Simulation summary

* Ag8Cu (space group R-3), (0001) surface, 6.9 Å film: r²SCAN+SOC calculated VBM–CBM gap 0.00 eV
* Au3Sn3Sr (space group Pmmn): r²SCAN+SOC (remark: doubtful: it includes the strain energy of another functional's geometry) formation enthalpy -0.44 eV/atom